Simulation summary

* ordered Cd0.5Zn0.5O [#7]: r²SCAN distance between the nearest zinc and oxygen atoms 1.99 angstrom, distance between the nearest cadmium and oxygen atoms 2.22 angstrom
* barium strontium niobium oxide Ba3SrNb2O9 [#176]: r²SCAN Pugh ratio (K/G) 2.32, speed of sound (longitudinal) 5.05 km/s, shear sound velocity 2.64 km/s, mean sound speed 2.96 km/s, Debye temperature θD 346 K, lower limit of lattice thermal conductivity 0.89 W/m·K